Crystal, Symmetry, experiment, Method, Remark, Result
Mn3Ni4Cu2Al3, #71, -, PBE with spin-orbit coupling in second variation, -, MCA constant K from DFT-PBE 0.01 MJ/m³; E_MCA per magnetic atom from DFT-PBE 0.001 meV; μ_orb(PBE) of the highest-moment atom 0.012 μB
FeIr3, #25, "FeIr3 (chengdeite, Pm-3m): density 19.3 g/cm³ (X-ray density)", DFT (r2SCAN), -, crystallographic density Dx 19.03 g/cm^3; signed distance to the hull of all other phases (positive above) 30 meV/atom; cohesive energy per atom 6.59 eV per atom; DOS(EF) 0.65 per eV per atom
Sr6NiIn2, #71, -, DFT (r2SCAN), -, crystallographic density Dx 3.93 g/cm^3; cohesive energy per atom 2.46 eV per atom
Y4Pd3, #220, -, DFT-PBEsol, -, volume 23.2 Å3/atom
YScSeS, #160, -, DFT-PBE, -, compression modulus 85 GPa
K2Au7As4, #5, -, DFT (r2SCAN), -, crystallographic density Dx 8.44 g/cm^3; signed distance to the hull of all other phases (positive above) 35 meV/atom; cohesive energy per atom 3.08 eV per atom; DOS(EF) 0.06 per eV per atom
NaV4O5, #8, -, r2SCAN+U, -, maximum local moment m_max 2.18 μB; Js 0.00 T; Fermi-level spin polarization magnitude 0.0 %; energy by which FM order is favored over the best competing order -205 meV per magnetic atom
Ho5O5Br3Cl2, P4/n, -, DFT (r2SCAN), 4f moments left out, net spin moment 0.00 μB/atom